DFT results

Crystal, Space group, Functional, Shear modulus [GPa], Elastic modulus [GPa]
Y4Al4O11, "P1, No. 1", r²SCAN, 114, 283
ordered V5Ge1.5Si1.5, "Fmm2, No. 42", r²SCAN, 123, 291
BaInO3, "Pm-3m, No. 221", r²SCAN, 47, 124
KAg3Cd2, "Cmcm, No. 63", r²SCAN, 16, 42
Rb2Se3, "Cmc21, No. 36", r2SCAN+rVV10, 10, 25
ErRhIn, P-62m, r²SCAN, 32, 88
PbGe3, "P-4m2, No. 115", r2SCAN+rVV10, 33, 82
AlTa7N8, "Fm-3m, No. 225", r²SCAN, 129, 343
MnRh4In3, "Im-3m, No. 229", r²SCAN, 78, 204
In3Se2, R-3m, r2SCAN+rVV10, 14, 36
Ag3SnTe3, R-3, r²SCAN, 6, 16
Rh2Sn3S3, "R-3, No. 148", r²SCAN, 59, 149
Sc3SeS2, P-3m1, r²SCAN, 55, 139
ordered Hg0.2Zn0.8S, "R3m, No. 160", r2SCAN+rVV10, 29, 76
Ca2NiSi, "R3m, No. 160", r²SCAN, 14, 38
CuInGeS4, "I-4, No. 82", r2SCAN+rVV10, 23, 59
rock-salt PrN, Fm-3m, r²SCAN, 97, 238
Ba2IrZn, "R3m, No. 160", r2SCAN+rVV10, 6, 17
CuSb, "P63/mmc, No. 194", r²SCAN, 29, 78
ordered ZnTe0.25Se0.5S0.25, "I-42m, No. 121", r2SCAN+rVV10, 30, 78
V2RuN, "P63/mmc, No. 194", r²SCAN, 143, 368
langasite-type lanthanum gallium germanate, -, r²SCAN, 51, 136
Mn2Pd9Sb, "P4/mmm, No. 123", r²SCAN, 52, 141
La3Au3Bi4, "I-43d, No. 220", r2SCAN+rVV10, 39, 99